Calculated properties

trigonal Zn₅PbSeTe₅ (space group P3m1)
functional: WC
remark: doubtful: it includes the strain energy of another functional's geometry
formation energy: -0.36 eV per atom

MgCd2SnO4 (space group Amm2)
functional: r²SCAN+D3(BJ)
hole mass (harmonic mean over directions): 0.693 m_e

cubic Mg₄Se₃S (space group Pm3̄m)
functional: PBE
density: 3.780 g/cm³
mean distance to the nearest neighbour: 2.719 Å
lattice constant a: 5.438 Å
mean distance from the Mg site to its 6 nearest neighbours: 2.719 Å

spinel Si₃N₄, -1.6% isotropic strain within the (110) plane
functional: r²SCAN+D3(BJ)
remark: doubtful
hole mass (harmonic mean over directions): 0.673 m_e